{"compound": "TiCl4 adsorbed on N/Ti-terminated TiN(100)", "method": "rev-vdW-DF2", "nearest-neighbour Ti_ads–N_surf distance [Å]": 1.95, "shortest bond between an Ti atom of the adsorbate and an Ti atom of the surface [Å]": 3.01, "nearest-neighbour Cl_ads–Ti_surf distance [Å]": 2.51, "d(Ti–Cl) in the adsorbate [Å]": 2.38}